Task: estimate the r2SCAN+rVV10//rev-vdW-DF2 result for the reaction SiH3Cl* → SiH3* + Cl* on Si-terminated NbSi2(10-12) precovered with 6.5 Br per nm² (1.53 nm² cell) (remark: not checked against measurements; the surface itself rearranges).
Answer: reaction energy at infinite separation of the adsorbed species 0.19 eV

Task: estimate the r2SCAN+rVV10//rev-vdW-DF2 result for the reaction cyclo[CH2CH2CH2CH2CH2]* → cyclo[CH2CH2CH2CH2CH]* + H* on Al-terminated D023-ZrAl3(110) (remark: not checked against measurements).
Answer: reaction energy at infinite separation of the adsorbed species 0.20 eV

Task: estimate the r2SCAN+rVV10//rev-vdW-DF2 result for Si<sub>2</sub>H<sub>6</sub>* → 2 SiH<sub>3</sub>* on the Si-terminated HfSi(210) surface (b < c < a) (remark: not checked against measurements; an adsorbate has partly split).
Answer: reaction energy at infinite separation of the adsorbed species -0.13 eV

Q: What does optB88-vdW//rev-vdW-DF2 give for the reaction AlH(CH3)2* → AlH(CH3)* + CH3* on Al/Sc-terminated Al3Sc(111) precovered with 2.5 Me-amd per nm² (2.03 nm² cell, Me-amd: N,N'-dimethylacetamidinate) (remark: this method puts whole depositions too far uphill)?
A: The reaction energy at infinite separation of the adsorbed species is 0.15 eV.

Q: What does RPBE//rev-vdW-DF2 give for the reaction Al(dmap)Cl2* → Al(dmap)Cl* + Cl* on Al/Cu-terminated η2-CuAl(001) (axes b < c < a) (dmap: 1-dimethylamino-2-propoxide) (remark: this method puts whole depositions too far uphill)?
A: The reaction energy at infinite separation of the adsorbed species is -0.37 eV.

Task: estimate the rev-vdW-DF2 result for *CH<sub>3</sub>CHC → *CH<sub>2</sub>CHC + *H over Ir(100) (remark: not checked against measurements).
Answer: reaction energy at infinite separation of the adsorbed species -0.24 eV

Q: What does rev-vdW-DF2 on r2SCAN+rVV10 geometries give for the reaction Si-O + CH3OH → Si-OCH3 + H-O of one molecule with one Si-O bond in amorphous silicon oxycarbide with 9% C and no H (modelled as Si42C10O64) (mean over 3 typical bonds) (remark: the same calculation in r2SCAN+rVV10 missed its lab check on reaction energies; the glass is a bond-switching model)?
A: The energy of reaction from the separated gas molecule and glass, negative when energetically favored is 0.86 eV.

Q: What does RPBE//rev-vdW-DF2 give for the step HF* + O* → OH* + F* on the (111) facet of Pt (remark: not checked against measurements)?
A: The reaction energy at infinite separation of the adsorbed species is 0.63 eV.

Q: What does RPBE//rev-vdW-DF2 give for I transfer from adsorbed SiI<sub>4</sub> to the Mo/Si-terminated tetragonal MoSi<sub>2</sub>(110) surface to give SiI<sub>3</sub>* and I* (remark: not checked against measurements)?
A: The reaction energy at infinite separation of the adsorbed species is -0.85 eV.

Task: estimate the r2SCAN+rVV10//rev-vdW-DF2 result for Ni(CH<sub>2</sub>CHCH<sub>2</sub>)<sub>2</sub>* + O* -> Ni(CH<sub>2</sub>CHCH<sub>2</sub>)* + CH<sub>2</sub>CHCH<sub>2</sub>O* on Ni (111) (remark: this method puts whole depositions too far uphill).
Answer: reaction energy at infinite separation of the adsorbed species 0.48 eV

Q: What does r2SCAN+rVV10//rev-vdW-DF2 give for the elementary step Ru(C2H4)Cl3* → RuCl3* + C2H4* on RuAl(110) with mixed Al/Ru termination (remark: this method puts whole depositions too far uphill; the slab's lower magnetic state isn't used)?
A: The reaction energy at infinite separation of the adsorbed species is 0.15 eV.

Task: estimate the ωB97M-V//r2SCAN+rVV10 result for the etch step *TiBr + HBr(g) → *TiBr-Br + H (on 1 O) (HBr splitting its H-Br bond; once the site has reacted with 1 HBr) on TiO<sub>2</sub> termination of the clean tetragonal SrTiO<sub>3</sub>(001) surface (periodic surface cell, 1.21 nm² in area) (remark: not checked against measurements; other bonds change too).
Answer: reaction energy with the separated reactants as the zero of energy -1.76 eV